hybrid DFT (HSE06) predicts that Ga<sub>2</sub>Pd<sub>2</sub>YBa [#164] (remark: doubtful: it includes the strain energy of another functional's geometry) has an E<sub>form</sub> of -0.85 eV/atom.
DFT (PBEsol) gives Ruddlesden-Popper Al<sub>2</sub>Sm<sub>2</sub>SrO<sub>7</sub> an E<sub>form</sub> of -3.16 eV/atom.